Simulation summary

At the r2SCAN level, Si2SnGe [P-4m2] (1 + 1 superlattice) shows an elastic Debye temperature of 394.1 K.
According to LDA, SrY2H8 [P4/mmm] (remark: doubtful: it includes the strain energy of another functional's geometry) has a formation energy of -0.49 eV/atom.
According to MACE-MPA-0 (machine-learned potential), Ti3Sn [Pmmn] has a formation energy of -0.30 eV/atom.
At the mTASK level, BaSrCd2Bi2H2 [P4mm] (1 + 1 superlattice) shows a mean electron effective mass of 0.18 m_e.